{"compound": "ZrNbB2", "space_group": "Amm2", "method": "DFT (r2SCAN)", "bare Drude plasma energy [eV]": 4.63, "minimum Drude plasma frequency over polarization directions [eV]": 3.25, "ħω of the lowest plasmon [eV]": 20.56, "solar-weighted absorptance of an optically thick sample [%]": 48, "luminous transmittance of a 10 nm thick film [%]": 26, "hyperbolic window width [eV]": 0.12}